Computed values

r²SCAN with HSE06 band edges gives the point defect Fe(i) in MgZn7Se8 (space group F-43m) (alloy with an ordered atomic arrangement) (remark: a lower state may be missing) a zero-phonon line for electron capture in charge state +2 of 1.42 eV, a reorganisation energy λ for electron capture by a centre of charge +2 of 0.42 eV, an average vibrational quantum for electron capture by a centre of charge +2 of 19 meV, a lower-bound estimate of the Huang–Rhys parameter S for electron trapping in charge state +2 of 22.8, a classical barrier for nonradiative electron capture in the +2 charge state of 0.60 eV and a photoluminescence linewidth at 300 K for recombination of a conduction-band electron with the defect in charge state +2 of 0.36 eV.

binary-encounter-Bethe (BEB) theory on G0W0 levels//ωB97X-D3(BJ) gives gaseous SrBr (name: strontium monobromide) (remark: not checked against measurements) a σ_ion (total, electron impact, 50 eV) of 10.5 Å², a σ_ion (total, electron impact, 70 eV) of 9.76 Å², a σ_ion (total, electron impact, 100 eV) of 8.55 Å², a σ_ion (total, electron impact, 200 eV) of 5.89 Å², a σ_ion (total, electron impact, 500 eV) of 3.11 Å² and a σ_ion (total, electron impact, 1000 eV) of 1.81 Å².

TASK on r²SCAN geometries predicts that Si3Ge (P-4m2) doped with arsenic to 1.9×10²⁰ cm⁻³ (0.521% of the silicon sites) (ordered alloy host, neutral periodic dopants, site surrounded by 2 Si and 2 Ge, undoped r2SCAN lattice kept, Wyckoff site symmetry mm2, no SOC) (remark: not checked against measurements; another form is close in energy, and other methods may prefer it) has an impurity potential seen by electrons 0.20 eV from EC at a crystal momentum transfer of 0.40 Å⁻¹ (rms matrix element × V_cell) of 59 eV Å³.

r²SCAN gives Al substituting for Si at the coincidence interface of tetragonal WSi2(110) with Si-terminated 3C-SiC(111) (one solute atom per 0.71 nm², matched at 4:9 surface cells, rotated by 0.2°, SiC strained by -1.7% and -2.5%) (remark: not checked against measurements; an idealized interface, with no sites tried inside the SiC) a lowest segregation energy, referenced to a substitutional site in bulk WSi2 (negative values favour segregation) of 0.12 eV.

harmonic transition-state theory on RPBE//rev-vdW-DF2 gives the splitting of surface-bound Si2H6 into 2 surface-bound SiH3 fragments on molybdenum(110) with a pre-existing bromine coverage of 3.6 atoms per nm² (supercell area of 1.12 nm²) (remark: an adsorbed state may be short-lived; the barrier may be far too high, as the path may not begin at the reactant's lowest pose; only an estimate, as no saddle converged) a log10 kb (s⁻¹ per site, unit coverages) at 300 °C of 4.6.

r²SCAN predicts that a Ga atom (neighbours O at 1.90, 1.91, 1.94 and 2.12 Å; H at 1.58 Å; nearest metal Zn at 2.90 Å; 1.58 Å from the defect) at an O vacancy with one H 3.5 Å away (charge -1; as H on metal; the missing O was bonded to 1 In and 2 Ga; the metals nearest to the vacant site are In at 1.5 Å, Ga at 1.7 Å, In at 2.6 Å, Ga at 2.9 Å and Ga at 3.2 Å) in amorphous In-Ga-Zn oxide (In:Ga:Zn = 1:2:1) (remark: such values missed their lab check; a learned potential made the glass; metals trap two of the electrons, and in HSE06 such forms are almost never as stable as charge +1) has a quadrupole interaction constant C_Q of the ⁷¹Ga nucleus of -17.5 MHz and an EFG tensor asymmetry of 0.39.

r²SCAN+rVV10 gives aminobenzene adsorbed on the pristine ZrN(100) surface (intact molecule, surface coverage 0.73 nm^-2) (remark: this method missed its lab check) an adsorption energy, defined as E(adsorbate/surface) − E(surface) − E(free adsorbate) of -1.68 eV.

DD-PBE0 on HSE06 geometries predicts that the Ag(Zn)–Mg(Zn) center in ZnO (charge 0, spin 1/2, about C1 symmetry, nucleus: Ag with 4 O at 2.08 to 2.29 Å, part of the defect and with the most spin) (remark: transition-metal guests' couplings missed their lab check; the orbital term is left out, and may be large) has an isotropic ¹⁰⁷Ag hf constant of 56.3 MHz and an anisotropic ¹⁰⁷Ag hyperfine constant b (A∥ = a + 2b) of -25.9 MHz.

ωB97M-V//r²SCAN+rVV10 predicts that the ligand transfer F* + Zn(CH3)2 → CH3* + ZnF(CH3), which hands CH3 to a top Al atom (originally bonded to 6 F) on α-AlF3(01-12) at its sixfold-coordinated site (1.92 nm² supercell) (remark: not checked against measurements) has an energy of the most strongly bound state found relative to the separated reactants of -1.58 eV and a ΔE (most strongly bound state found → separated products) of 2.54 eV.

GGA-PBEsol gives randomly placed Pd atoms on Co sites in CoSi2 (space group Fm-3m) (12.1 defects per 100 lattice sites, i.e. 36% of the Co sublattice) a root-mean-square displacement of atoms from their ideal lattice positions of 0.12 Å and a largest principal lattice strain in any cell vs. the perfect crystal at the same volume (±2 points) of 0.5 %.

r²SCAN ΔSCF on r²SCAN+rVV10 geometries gives an N atom (bonded to 2 C and Hf, and to Al of the surface; one of 3 alike) of intact adsorbed Hf(NEtMe)4 on bare AlN(10-10) (coverage 0.59 per nm²) (remark: not checked against measurements; partly dissociated, with a bond stretched by over 18%; at best metastable, as a reacted form is lower) an EB(N 1s) − EB(N 1s of N bonded to 2 C and one Hf in gaseous TEMAH) of 0.57 eV, a N 1s core-level shift in the initial-state approximation, referenced to N bonded to 2 C and one Hf in the free Hf(NEtMe)4 molecule of 1.55 eV and a final-state contribution to the N 1s core-level shift relative to N bonded to 2 C and Hf in gas-phase Hf(NEtMe)4 of -0.98 eV.

r²SCAN gives a Zn atom (bonded to 4 O at 2.00 to 2.11 Å) in amorphous phase of In-Ga-Zn-O with 1:3:6 cation stoichiometry (pristine structure from quench run 5) (remark: such values missed their lab check; a learned potential made the glass) a nuclear quadrupole coupling constant C_Q of ⁶⁷Zn of 25.0 MHz and an EFG tensor asymmetry of 0.68.

GGA-PBEsol predicts that the band of the O-H stretch of hydrogen-bonded OH bonded to Hf and two La (one mode per cell) at the reacting site after the step O-H* + HfCl4 → O-HfCl3* + HCl on hydroxylated (0001) face of La2O3 in the hexagonal phase with an areal density of 10.0 OH per nm² (1.2 nm² surface cell) (remark: one of several forms of this termination; the product may have lower forms) has an average length of the bonds undergoing the stretching vibration of 1.007 Å.

rev-vdW-DF2 gives the band of the Si-Ge stretch of GeH2 bonded to C and Si (mixed with the motion of the slab's own bonds; rock of GeH2 bonded to C and Si; one mode per cell) at the reacting site after the step GeH3CH3(g) → GeH2CH3* + H* (at the two atoms of one dimer (bare Si and bare Si)) on clean 2×1-reconstructed Si(001) surface (2.4 nm² surface cell) (remark: not checked against measurements; the product may have lower forms; less sure, as it couples to atoms that were held) an absolute IR intensity A per cell (E-field perpendicular to the surface) of 0.1 km/mol.

r²SCAN predicts that a Ga atom (bonded to 4 O; 3.41 Å from the defect) at an O vacancy with one H 2.5 Å away (charge -1; as H on metal; the missing O was bonded to 2 In, 1 Ga and 1 Zn; the metals nearest to the vacant site are In at 1.8 Å, In at 1.9 Å, Ga at 2.3 Å, Zn at 2.5 Å and Zn at 3.7 Å) in amorphous phase of In-Ga-Zn-O with 1:3:2 cation stoichiometry (remark: such values missed their lab check; a learned potential made the glass; metals trap two of the electrons, and in HSE06 such forms are almost never as stable as charge +1) has a quadrupole interaction constant C_Q of the ⁷¹Ga nucleus of 13.8 MHz and an EFG tensor asymmetry of 0.78.

r²SCAN gives an O atom (bonded to 1 In and 2 Ga; to 1 In and 3 Ga without the defect; 2.86 Å from the defect) at interstitial H (charge +1; as a hydroxyl; nearest metals Ga at 2.3 Å, Ga at 2.5 Å, Ga at 2.7 Å, In at 2.9 Å and In at 3.1 Å) in a-In-Ga-O (cation ratio In:Ga = 1:5) (remark: not checked against measurements; a learned potential made the glass; without the cell's charged background, about 0.2 eV higher per unit of positive charge; with the core hole its sign may differ) an initial-state contribution to the O 1s binding energy shift from the average over O atoms in the defect-free film of -0.08 eV and an O 1s BE shift (initial state only, same atom, defective minus pristine) of 0.27 eV.

r²SCAN gives the point defect Mo(Zr) in zircon (ZrSiO4) (remark: the spin is unsure) a local magnetic moment on the Mo atom in charge state -1, within its PAW sphere of 2.58 μB.

r²SCAN molecular dynamics predicts that one impact of a neutral 25 eV He atom on reconstructed adsorbate-free β-Si3N4(0001) (normally incident, aimed 1.78 Å from N at depth 0.8 Å and 0.46 Å from Si at depth 1.9 Å, substrate temperature 0 K, depths relative to the highest substrate atom, negative above it) (remark: the pseudopotentials make the closest collision's repulsion too low; one trajectory, not a mean) has a ΔPE at 11.3 fs of 9.27 eV, a ΔPE at 13.9 fs of 5.63 eV, a ΔPE at 21 fs of 7.62 eV, a ΔPE at 28.6 fs of 5.91 eV, a ΔPE at 35.6 fs of 5.32 eV and a ΔPE at 42.5 fs of 4.74 eV.

r²SCAN predicts that tungsten segregated at the Rh(111)∥N-terminated wz-AlN(000-1) coincidence interface (solute on the most open Rh site, one per 0.75 nm², 4:3 cell match, 30° rotation, AlN strain -0.1% and -0.1%) (remark: not checked against measurements; an idealized interface, with no sites tried inside the AlN) has a solute binding energy relative to a substitutional site in bulk Rh, negative if bound of 0.11 eV.

r²SCAN on HSE06 geometries gives F on C's site next to vanadium (V, which isn't a vacancy) on Si's site in 4H-SiC (space group P63mc) (4H polytype, charge -1, spin 3/2, on the hexagonal site of Si and the quasi-cubic site of C, about Cs symmetry, nucleus: V with 1 F at 1.97 Å and 3 C at 2.04 to 2.13 Å, part of the defect and with the most spin) a ∫(ρ↑ − ρ↓) dV over the atom's Voronoi cell of 2.171 electrons.

transition-state theory on ωB97M-V//r²SCAN+rVV10 predicts that the etch step Cl2(g) → Cl (on its neighbour Ge) + Cl (on the site's own Ge), with the surface's Ge-Ge (the named bond) parted (the first reaction of Cl2 near the Ge-Ge chain bond of (*Ge)(*GeF)GeF2; once the site has reacted with 1 F2) on Ge(110) with one F bonded to every outermost Ge atom (1.36 nm² supercell) (remark: r2SCAN+rVV10 missed its lab check on barriers; another bond may react more easily; this method's largest rise lies between other states) has a base-10 logarithm of the forward rate per unoccupied site in s⁻¹, from the gas at 1 Torr, 25 °C of -4.6, a base-10 logarithm of the forward rate per unoccupied site in s⁻¹, from the gas at 1 Torr, 250 °C of -1.7, a base-10 logarithm of the forward rate per unoccupied site in s⁻¹, from the gas at 1 Torr, 600 °C of 0.0, a base-10 logarithm of the forward rate constant in s⁻¹ at 25 °C, with the adsorbed state as the initial state of 0.1, a base-10 logarithm of the forward rate constant in s⁻¹ at 250 °C, with the adsorbed state as the initial state of 5.1 and a base-10 logarithm of the forward rate constant in s⁻¹ at 600 °C, with the adsorbed state as the initial state of 7.8.

GGA-PBEsol predicts that the band of the O-H stretch of weakly hydrogen-bonded OH bonded to Ga (one mode per cell) at the reacting site after the step O-HfCl3* + H2O → O-HfCl2(OH)* + HCl (earlier: HfCl4 binds at O-H and loses Cl as HCl) on a-InGaZnO4 (6.9 OH/nm²) (1.2 nm² surface cell) (remark: not checked against measurements; one small patch, and a learned potential made the glass; other bonds also changed, which the equation doesn't show; the product may have lower forms; rough, from few k-points) has a per-cell infrared absorption intensity summed over x and y in the surface plane of 280 km/mol.

HSE predicts that an added N atom (bonded to 1 N at 1.56 Å, 1 Al at 1.84 Å and 1 In at 2.09 Å; 0.2 Å into the amorphous Al2O3 from the interface) at an O vacancy with 2 N in place of 2 O beside it (charge +2; 0.6 Å into the amorphous Al2O3 from the interface) in a stack of all-amorphous Al2O3-on-InGaZnO4 stack (remark: one small model of the interface; includes a wider rearrangement of the stack; an unsure alignment; atoms move off their sites) has a ground-state N partial charge from intrinsic atomic orbitals of -0.73 e.

HSE06 on r²SCAN geometries gives an In atom (bonded to 6 O; 3.77 Å from the defect) at interstitial H (charge -1; as a hydroxyl; nearest metals In at 2.6 Å, In at 2.7 Å, In at 2.8 Å, Zn at 3.2 Å and In at 3.2 Å) in amorphous phase of In-Ga-Zn-O with 4:1:1 cation stoichiometry (remark: such values missed their lab check, which had only other elements; a learned potential made the glass; it may ionize in a larger cell; metals trap two of the electrons, and in HSE06 such forms are almost never as stable as charge +1) an indium-115 quadrupolar coupling C_Q of -166 MHz.